Benchmark for UPd2Ge2 (I4/mmm)

Lattice constant c: expt.: 10.23 Å (ThCr2Si2 type) | calculated: DFT-PBEsol 10.49 Å
Lattice constant a: expt.: 4.2 Å (ThCr2Si2 type) | calculated: DFT-PBEsol 4.082 Å